Q: What does DFT (PBEsol) give for the yttrium gallium nitride YGa3N4 (space group #25) (fixed InGa3N4 cell)?
A: The lowest ω_opt(Γ) (< 0 if imaginary) is 98.44 1/cm, the average electronic part of the relative permittivity is 6.597 and the directionally averaged long-wavelength refractive index is 2.568.

Task: estimate the BLYP result for the ruthenium copper phosphide RuCuP (space group #216).
Answer: volume per atom 14.6 Å³/atom

Q: What does r2SCAN meta-GGA give for the titanium nickel silicide TiNiSi4 (space group #166) (-1.5% [11-20] uniaxial strain)?
A: The volume per atom is 14.5 Å³/atom.

Q: What does HSE12s give for Ge4SnSi2C (space group Pm)?
A: The theoretical bandgap is 0.00 eV.